[r2SCAN meta-GGA] Sr2MnSi2O7 (P-421m): bulk modulus = 92 GPa
[r2SCAN meta-GGA] AlCdCuTe3 (I-42d, no. 122): bulk modulus = 50 GPa